DFT results

At the rev-vdW-DF2 level, decomposition of adsorbed Al(CH3)Cl2 to adsorbed AlCl2 and adsorbed CH3 on the Mo(111) surface (remark: this method missed its lab check) shows an energy barrier for the surface reaction from the adsorbed initial state of 0.55 eV and an apparent activation energy relative to the gas-phase reactant of -2.99 eV. At the RPBE//rev-vdW-DF2 level, the elementary step SiBr2I* + * → SiBrI* + Br* on tetragonal MoSi2(112) with Si termination (remark: the saddle has no imaginary mode on a rigid slab) shows an energy barrier for the surface reaction from the adsorbed initial state of 0.35 eV. According to r2SCAN+rVV10//rev-vdW-DF2, formation of cyclo[C(C)CCHCHCH]* and H* from cyclo[C(C)CHCHCHCH]* on the Rh(111) facet (remark: the same calculation in rev-vdW-DF2 missed its lab check; the slab's lower magnetic state isn't used) has an energy barrier for the surface reaction from the adsorbed initial state of 1.19 eV. At the RPBE//rev-vdW-DF2 level, the reaction SiBr2Cl2* → SiBrCl2* + Br* on Si-terminated NbSi2(10-12) (remark: the reactant is unbound in this method, so this means little) shows an energy barrier for the surface reaction from the adsorbed initial state of 0.58 eV. According to RPBE//rev-vdW-DF2, CH3NH(a) → CH3N(a) + H(a) on the (110) face of CsCl-prototype RuSi terminated by both Ru and Si has an energy barrier for the surface reaction from the adsorbed initial state of 1.13 eV. At the optB88-vdW//rev-vdW-DF2 level, Al(CH3CH(CH3)O)(CH3)* → Al(CH3)* + CH3CH(CH3)O* on the Al-terminated Al3Ti(110) surface (remark: the same calculation in rev-vdW-DF2 missed its lab check; the saddle has no imaginary mode on a rigid slab) shows an energy barrier for the surface reaction from the adsorbed initial state of 0.55 eV. At the r2SCAN+rVV10//rev-vdW-DF2 level, the dissociation of Al(N(CH3)2)2Cl* into Al(N(CH3)2)2* and Cl* on Al/Ni-terminated NiAl(110) (remark: the same calculation in rev-vdW-DF2 missed its lab check; the saddle has no imaginary mode on a rigid slab) shows an energy barrier for the surface reaction from the adsorbed initial state of 0.87 eV and an apparent activation energy relative to the gas-phase reactant of -2.00 eV. According to RPBE//rev-vdW-DF2, the reaction Hacac* → acac* + H* on Si-terminated PtSi(011) (axes b < a < c) (Hacac: acetylacetone (enol), acac: acetylacetonate) has an energy barrier for the surface reaction from the adsorbed initial state of 0.89 eV and an apparent activation energy relative to the gas-phase reactant of 0.13 eV. At the optB88-vdW//rev-vdW-DF2 level, cyclo[C(CHC)CHCHCHCH]_ad → CHCHCHCHCCHC_ad on the (10-11) surface of Ru (remark: the same calculation in rev-vdW-DF2 missed its lab check) shows an energy barrier for the surface reaction from the adsorbed initial state of 0.90 eV. At the r2SCAN+rVV10//rev-vdW-DF2 level, formation of cyclo[C(CHC)CCHCHCH]* and H* from cyclo[C(CHC)CHCHCHCH]* on the Ir(111) facet (remark: the same calculation in rev-vdW-DF2 missed its lab check) shows an energy barrier for the surface reaction from the adsorbed initial state of 1.11 eV. At the r2SCAN+rVV10//rev-vdW-DF2 level, the reaction CH3N(CH2)CH3* → CH3N(CH2)CH2* + H* on Al/Rh-terminated RhAl(110) (remark: the same calculation in rev-vdW-DF2 missed its lab check) shows an energy barrier for the surface reaction from the adsorbed initial state of 0.70 eV. At the optB88-vdW//rev-vdW-DF2 level, the loss of one I atom from adsorbed AlFI2 to the Al/Co-terminated CoAl(110) surface, leaving AlFI* and I* (remark: the same calculation in rev-vdW-DF2 missed its lab check; an adsorbate has partly split) shows an energy barrier for the surface reaction from the adsorbed initial state of 0.12 eV.